Computed values

Cs₂B₁₂H₁₂ (Fm3̄, #202); r²SCAN; square root of the per-axis mean-square displacement (MSD) of Cs at 298 K: 0.170 Å; square root of the per-axis mean-square displacement (MSD) of B at 298 K: 0.157 Å; square root of the per-axis mean-square displacement (MSD) of H at 298 K: 0.210 Å
Sr₃Ni₂O₆ (strontium nickel oxide) (R3̄c, #167); r²SCAN+U; square root of the per-axis mean-square displacement (MSD) of Sr at 298 K: 0.072 Å; square root of the per-axis mean-square displacement (MSD) of Ni at 298 K: 0.067 Å; square root of the per-axis mean-square displacement (MSD) of O at 298 K: 0.076 Å
DyCoIn₅ intermetallic (P4/mmm, #123); r²SCAN; square root of the per-axis mean-square displacement (MSD) of Dy at 298 K: 0.079 Å; square root of the per-axis mean-square displacement (MSD) of Co at 298 K: 0.085 Å; square root of the per-axis mean-square displacement (MSD) of In at 298 K: 0.093 Å
CdCl2-type CdBr₂ (R3̄m, #166); r²SCAN+rVV10; square root of the per-axis mean-square displacement (MSD) of Cd at 298 K: 0.146 Å; square root of the per-axis mean-square displacement (MSD) of Br at 298 K: 0.137 Å
rock-salt LaS (Fm3̄m, #225); r²SCAN+rVV10; square root of the per-axis mean-square displacement (MSD) of La at 298 K: 0.082 Å; square root of the per-axis mean-square displacement (MSD) of S at 298 K: 0.083 Å
GeRuTe (P2₁/c, #14); r²SCAN; square root of the per-axis mean-square displacement (MSD) of Ge at 298 K: 0.070 Å; square root of the per-axis mean-square displacement (MSD) of Ru at 298 K: 0.057 Å; square root of the per-axis mean-square displacement (MSD) of Te at 298 K: 0.062 Å
Mn4SiO7 (P63); r²SCAN+U; square root of the per-axis mean-square displacement (MSD) of Mn at 298 K: 0.077 Å; square root of the per-axis mean-square displacement (MSD) of Si at 298 K: 0.069 Å; square root of the per-axis mean-square displacement (MSD) of O at 298 K: 0.083 Å
cubic NiP₂; r²SCAN; square root of the per-axis mean-square displacement (MSD) of Ni at 298 K: 0.054 Å; square root of the per-axis mean-square displacement (MSD) of P at 298 K: 0.061 Å
SrCu(SO4)2 (P-1); r²SCAN; square root of the per-axis mean-square displacement (MSD) of Sr at 298 K: 0.114 Å; square root of the per-axis mean-square displacement (MSD) of Cu at 298 K: 0.094 Å; square root of the per-axis mean-square displacement (MSD) of S at 298 K: 0.084 Å; square root of the per-axis mean-square displacement (MSD) of O at 298 K: 0.109 Å
GaWMoO6 (Pc); r²SCAN+U; square root of the per-axis mean-square displacement (MSD) of Ga at 298 K: 0.063 Å; square root of the per-axis mean-square displacement (MSD) of W at 298 K: 0.053 Å; square root of the per-axis mean-square displacement (MSD) of Mo at 298 K: 0.055 Å; square root of the per-axis mean-square displacement (MSD) of O at 298 K: 0.071 Å
CeHf₃O₈ (cerium hafnium oxide) (P1̄, #2); r²SCAN; square root of the per-axis mean-square displacement (MSD) of Ce at 298 K: 0.061 Å; square root of the per-axis mean-square displacement (MSD) of Hf at 298 K: 0.060 Å; square root of the per-axis mean-square displacement (MSD) of O at 298 K: 0.080 Å
La3AlO6 (Cmc21); r²SCAN; square root of the per-axis mean-square displacement (MSD) of La at 298 K: 0.073 Å; square root of the per-axis mean-square displacement (MSD) of Al at 298 K: 0.071 Å; square root of the per-axis mean-square displacement (MSD) of O at 298 K: 0.088 Å
BeZnSn2As4 (I-4); r²SCAN; square root of the per-axis mean-square displacement (MSD) of Be at 298 K: 0.103 Å; square root of the per-axis mean-square displacement (MSD) of Zn at 298 K: 0.105 Å; square root of the per-axis mean-square displacement (MSD) of Sn at 298 K: 0.092 Å; square root of the per-axis mean-square displacement (MSD) of As at 298 K: 0.090 Å
MnP-type PdGe (Pnma, #62); r²SCAN; square root of the per-axis mean-square displacement (MSD) of Pd at 298 K: 0.080 Å; square root of the per-axis mean-square displacement (MSD) of Ge at 298 K: 0.079 Å
CsWF₇ (cesium tungsten fluoride) (Pa3̄, #205); r²SCAN; square root of the per-axis mean-square displacement (MSD) of Cs at 298 K: 0.174 Å; square root of the per-axis mean-square displacement (MSD) of W at 298 K: 0.163 Å; square root of the per-axis mean-square displacement (MSD) of F at 298 K: 0.221 Å
K3AsS3 (P213); r²SCAN+rVV10; square root of the per-axis mean-square displacement (MSD) of K at 298 K: 0.161 Å; square root of the per-axis mean-square displacement (MSD) of As at 298 K: 0.146 Å; square root of the per-axis mean-square displacement (MSD) of S at 298 K: 0.150 Å
Cs₃BiSe₃ (cesium bismuth selenide) (P2₁3, #198); r²SCAN+rVV10; square root of the per-axis mean-square displacement (MSD) of Cs at 298 K: 0.182 Å; square root of the per-axis mean-square displacement (MSD) of Bi at 298 K: 0.177 Å; square root of the per-axis mean-square displacement (MSD) of Se at 298 K: 0.178 Å
IrGe (Pnma); r²SCAN; square root of the per-axis mean-square displacement (MSD) of Ir at 298 K: 0.074 Å; square root of the per-axis mean-square displacement (MSD) of Ge at 298 K: 0.073 Å
brownmillerite-type Sr₂MnAlO₅; r²SCAN+U; square root of the per-axis mean-square displacement (MSD) of Sr at 298 K: 0.079 Å; square root of the per-axis mean-square displacement (MSD) of Mn at 298 K: 0.079 Å; square root of the per-axis mean-square displacement (MSD) of Al at 298 K: 0.068 Å; square root of the per-axis mean-square displacement (MSD) of O at 298 K: 0.088 Å
K₂VBr₂F₄ (Fmmm, #69); r²SCAN+U; square root of the per-axis mean-square displacement (MSD) of K at 298 K: 0.164 Å; square root of the per-axis mean-square displacement (MSD) of V at 298 K: 0.142 Å; square root of the per-axis mean-square displacement (MSD) of Br at 298 K: 0.165 Å; square root of the per-axis mean-square displacement (MSD) of F at 298 K: 0.198 Å
NiScF₅ (nickel scandium fluoride) (C2/c, #15); r²SCAN+U; square root of the per-axis mean-square displacement (MSD) of Ni at 298 K: 0.072 Å; square root of the per-axis mean-square displacement (MSD) of Sc at 298 K: 0.076 Å; square root of the per-axis mean-square displacement (MSD) of F at 298 K: 0.117 Å
Li6CuB4O10 (P-1); r²SCAN; square root of the per-axis mean-square displacement (MSD) of Li at 298 K: 0.116 Å; square root of the per-axis mean-square displacement (MSD) of Cu at 298 K: 0.090 Å; square root of the per-axis mean-square displacement (MSD) of B at 298 K: 0.086 Å; square root of the per-axis mean-square displacement (MSD) of O at 298 K: 0.101 Å
MgB2C2 (Pnnm); r²SCAN; square root of the per-axis mean-square displacement (MSD) of Mg at 298 K: 0.078 Å; square root of the per-axis mean-square displacement (MSD) of B at 298 K: 0.061 Å; square root of the per-axis mean-square displacement (MSD) of C at 298 K: 0.062 Å
In₇GeIrO₈ (F4̄3m, #216); r²SCAN; square root of the per-axis mean-square displacement (MSD) of In at 298 K: 0.081 Å; square root of the per-axis mean-square displacement (MSD) of Ge at 298 K: 0.066 Å; square root of the per-axis mean-square displacement (MSD) of Ir at 298 K: 0.059 Å; square root of the per-axis mean-square displacement (MSD) of O at 298 K: 0.082 Å
SrNiPuO₆ (strontium nickel plutonium oxide) (C2/c, #15); r²SCAN+U; square root of the per-axis mean-square displacement (MSD) of Sr at 298 K: 0.091 Å; square root of the per-axis mean-square displacement (MSD) of Ni at 298 K: 0.078 Å; square root of the per-axis mean-square displacement (MSD) of Pu at 298 K: 0.070 Å; square root of the per-axis mean-square displacement (MSD) of O at 298 K: 0.099 Å
Ba₂HI₂F (P4̄m2, #115); r²SCAN+rVV10; square root of the per-axis mean-square displacement (MSD) of Ba at 298 K: 0.109 Å; square root of the per-axis mean-square displacement (MSD) of H at 298 K: 0.170 Å; square root of the per-axis mean-square displacement (MSD) of I at 298 K: 0.122 Å; square root of the per-axis mean-square displacement (MSD) of F at 298 K: 0.123 Å
WC-type NbN; r²SCAN; square root of the per-axis mean-square displacement (MSD) of Nb at 298 K: 0.039 Å; square root of the per-axis mean-square displacement (MSD) of N at 298 K: 0.056 Å
CoBO3 (R-3c); r²SCAN+U; square root of the per-axis mean-square displacement (MSD) of Co at 298 K: 0.045 Å; square root of the per-axis mean-square displacement (MSD) of B at 298 K: 0.058 Å; square root of the per-axis mean-square displacement (MSD) of O at 298 K: 0.059 Å
Rb₂V₃O₈ (rubidium vanadium oxide) (P4bm, #100); r²SCAN+U; square root of the per-axis mean-square displacement (MSD) of Rb at 298 K: 0.174 Å; square root of the per-axis mean-square displacement (MSD) of V at 298 K: 0.105 Å; square root of the per-axis mean-square displacement (MSD) of O at 298 K: 0.145 Å
In₆IrO₁₂ (indium iridium oxide) (R3̄, #148); r²SCAN; square root of the per-axis mean-square displacement (MSD) of In at 298 K: 0.072 Å; square root of the per-axis mean-square displacement (MSD) of Ir at 298 K: 0.055 Å; square root of the per-axis mean-square displacement (MSD) of O at 298 K: 0.085 Å
Bi₅Fe₂O₁₂ (bismuth iron oxide) (C2/m, #12); r²SCAN+U; square root of the per-axis mean-square displacement (MSD) of Bi at 298 K: 0.082 Å; square root of the per-axis mean-square displacement (MSD) of Fe at 298 K: 0.076 Å; square root of the per-axis mean-square displacement (MSD) of O at 298 K: 0.095 Å
SrMgH₄ (strontium magnesium hydride) (Cmc2₁, #36); r²SCAN; square root of the per-axis mean-square displacement (MSD) of Sr at 298 K: 0.115 Å; square root of the per-axis mean-square displacement (MSD) of Mg at 298 K: 0.098 Å; square root of the per-axis mean-square displacement (MSD) of H at 298 K: 0.173 Å